Computed values

Within PBE, P2WO8 (space group Pnnm) is found to have a theoretical smallest direct gap of 1.746 eV.

SnSiO4 (space group C2) (4 GPa) was studied in optB86b-vdW (remark: doubtful), where its hole mass (harmonic mean over directions) equals 6.018 m_e.

VZrHf2O8 (space group Cmmm) (-2.4% (001) biaxial strain) was studied in PBEsol, where its density of states within about 0.4 eV of the Fermi level equals 0.300 states/eV per atom, its spin polarisation near the Fermi level equals 97.19 %, its largest spin moment on one atom equals 0.973 μB, its energy relative to the unstrained cell equals 15.81 meV/atom and its mean in-plane stress, positive in tension equals -8.951 GPa.

Ti3HfO8 (space group Cm) was studied in PBEsol, where its formation energy equals -3.21 eV/atom.

Nb (space group Im-3m) was studied in AM05, where its density of states within about 0.2 eV of the Fermi level equals 1.475 states/eV per atom and its mean Fermi velocity equals 5.756 10⁵ m/s.

Cs2Ge2Br3I3 (space group Cm) (-2.4% (001) biaxial strain) was studied in PBEsol, where its lattice constant a equals 7.937 Å, its lattice constant b equals 7.889 Å, its lattice constant c equals 11.50 Å, its density equals 4.756 g/cm³, its mean distance to the nearest neighbour equals 2.913 Å and its shortest distance from I to its first shell of neighbours equals 2.793 Å.

Within rev-vdW-DF2, BiGe2InTe5 (space group P3m1) is found to have a density of 6.769 g/cm³, a mean distance to the nearest neighbour of 2.985 Å, a lattice constant a of 4.297 Å, a lattice constant c of 16.98 Å and a mean distance from the Bi site to its 6 nearest neighbours of 3.178 Å.

Within r2SCAN, ZnPbSSe (space group P63mc) is found to have a theoretical smallest direct gap of 1.723 eV.

Within SevenNet-0 (machine-learned potential), RuCo2PtSi4 (space group R-3m) (remark: doubtful: it relaxed to a cell whose proportions differ from the given one's by over 8%) is found to have a formation energy of -0.46 eV/atom.

Within GW (G0W0@PBE), monoclinic NaOH is found to have a theoretical smallest direct gap of 5.866 eV.

Ag2TeO3 (space group Pma2) was studied in PBE+D3(BJ), where its mean electron effective mass equals 0.70 m_e.

Within Stillinger-Weber (force field), CdHgSe2 (space group P-4m2) (-1.5% biaxial strain in the (001) plane) is found to have a lowest optical phonon at the zone centre (negative if imaginary) of 82.50 cm⁻¹.